Al<sub>8</sub>CdCaO<sub>14</sub> (C2) by HISS → computed direct gap E<sub>g</sub>,dir 6.197 eV
RhCaO<sub>6</sub>Cl (P312) by RS-DDH → computed bandgap 2.4 eV